Computed values

[hybrid DFT (HSE06)] wurtzite AlN (P63mc), Mn on Al's site, charge 0, spin 2, about C3v symmetry, nucleus: N with 3 Al at 1.86 to 1.89 Å and 1 Mn at 1.99 Å, 1.99 Å from the atom with the most spin, mean of 3 alike: principal component of A(¹⁴N) with the smallest absolute value = 0.39 MHz, ¹⁴N A-tensor eigenvalue of intermediate magnitude = 1.93 MHz, largest-magnitude principal value of the ¹⁴N hyperfine tensor = 2.91 MHz, core-polarization contribution to the ¹⁴N isotropic hyperfine coupling constant = -0.49 MHz